{"compound": "Zn2TaNb3N8", "space_group": "R-3m, #166", "method": "mBEEF", "remark": "doubtful: the cell and its end members may not have kept one structure", "energy of mixing from ZnTa2N4 and ZnNb2N4 in the Fd-3m structure [meV/atom]": 0.222}